Crystal & Symmetry & Functional & Remark & Result \\
\hline
CsTlGeBr2Cl2 & I4mm & r²SCAN+rVV10 & - & electric field gradient (EFG) V_zz at cesium nuclei 0.56 ×10²¹ V/m²; asymmetry parameter of the electric field gradient at Cs 0.00; size of the Cs NMR quadrupolar coupling C_Q 0.046 MHz; highest-frequency Cs NQR line 0.010 MHz; electric field gradient (EFG) V_zz at thallium nuclei -11.2 ×10²¹ V/m²; asymmetry parameter of the electric field gradient at Tl 0.00 \\
triclinic Zn2FeTeO6 & P1, triclinic & r²SCAN+U & - & bulk elastic modulus 168 GPa \\
trigonal SrGaIrO6 & P312, trigonal & r2SCAN meta-GGA & - & average volume per atom 13.7 Å³/atom \\
Hf2CrZn & P4/mmm & r2SCAN meta-GGA & - & size of the Cr NMR quadrupolar coupling C_Q 4.69 MHz; highest-frequency Cr NQR line 2.34 MHz; electric field gradient (EFG) V_zz at zinc nuclei 0.37 ×10²¹ V/m²; asymmetry parameter of the electric field gradient at Zn 0.00; size of the Zn NMR quadrupolar coupling C_Q 1.08 MHz; highest-frequency Zn NQR line 0.324 MHz \\
SrMo(PO4)2 & P-1 & r²SCAN+U shifted to the HSE06 gap & - & real part of the refractive index at 589 nm with the electric field 42° off the a axis 1.77; refractive index at 589 nm for light polarized at 37° to b 1.90; refractive index (589 nm, 48° from c) 1.95 \\
trigonal BiSb2Te3 & P-3m1, trigonal & r²SCAN+rVV10 & metallic, and in good metals electrons carry most of the heat & ratio of bulk to shear moduli (K/G) 1.56; longitudinal sound velocity v_L 2.95 km s⁻¹; shear wave velocity 1.73 km s⁻¹; average sound velocity 1.92 km s⁻¹; characteristic Debye temperature Θ 178 K; minimum lattice thermal conductivity κ_min 0.35 W/m·K \\
MgMnAu6 & C2/m & r2SCAN meta-GGA & - & Mn 3d orbital occupancy per atom 5.4; centre of gravity of the occupied Mn 3d states with respect to the Fermi energy -3.60 eV; Au 5d orbital occupancy per atom 9.8; centre of gravity of the occupied Au 5d states with respect to the Fermi energy -4.75 eV \\
monoclinic Cs3Sc2PuS6 & C2/m, monoclinic & r²SCAN+rVV10 & - & Sc–S nearest-neighbor distance 2.64 Å; Pu–S nearest-neighbor distance 2.79 Å; Cs–S nearest-neighbor distance 3.37 Å \\
tetragonal Ti2Rh & I4/mmm, tetragonal & r2SCAN meta-GGA & - & density of electronic states at ε_F 0.40 per eV per atom \\
Hf4Nb2Ga3C3 & C2/c & r2SCAN meta-GGA & - & bulk resistivity times mean free path along the axis where the product is largest 31.4 ×10⁻¹⁶ Ω m² \\
orthorhombic Sr2Ni2Rh & Immm, orthorhombic & r2SCAN meta-GGA & - & electric field gradient (EFG) V_zz at strontium nuclei -6.53 ×10²¹ V/m²; asymmetry parameter of the electric field gradient at Sr 0.28; size of the Sr NMR quadrupolar coupling C_Q 48.2 MHz; highest-frequency Sr NQR line 7.98 MHz; electric field gradient (EFG) V_zz at nickel nuclei 2.82 ×10²¹ V/m²; asymmetry parameter of the electric field gradient at Ni 0.76 \\
CsLaSe4 & P4/nbm & r²SCAN+rVV10 & - & ΔE_f -1.44 eV/atom \\
rhombohedral Zr2PTe & R3m, rhombohedral & r2SCAN meta-GGA & - & absorptive part of the interband relative permittivity at 0.5 eV 19; absorptive part of the interband relative permittivity at 0.75 eV 29; absorptive part of the interband relative permittivity at 1 eV 29; absorptive part of the interband relative permittivity at 1.25 eV 17; absorptive part of the interband relative permittivity at 1.5 eV 17; absorptive part of the interband relative permittivity at 2 eV 12 \\
orthorhombic Pb2IF3 & Cmcm, orthorhombic & r2SCAN meta-GGA & - & Pb–F nearest-neighbor distance 2.23 Å; I–F nearest-neighbor distance 3.68 Å \\
hexagonal Mn4GaAlC2 & P-6m2, hexagonal & r2SCAN meta-GGA & metallic, and in good metals electrons carry most of the heat & ratio of bulk to shear moduli (K/G) 1.58; longitudinal sound velocity v_L 6.99 km s⁻¹; shear wave velocity 4.10 km s⁻¹; average sound velocity 4.54 km s⁻¹; characteristic Debye temperature Θ 603 K; minimum lattice thermal conductivity κ_min 1.7 W/m·K \\
trigonal CaInVCl6 & P312, trigonal & r²SCAN+U+rVV10 & - & occupied Cl 3p band center relative to the valence band maximum -3.09 eV \\